DFT results

Task: estimate the HSE12s result for PdIrNb6 (space group I4/mmm).
Answer: volume per atom 16.9 Å3/atom

Q: What does PBEsol+D3(BJ) give for Au3RbTe2 (space group P-3m1) (remark: doubtful: it relaxed to a cell whose proportions differ from the given one's by over 8%)?
A: The volume per atom is 28.1 Å3/atom.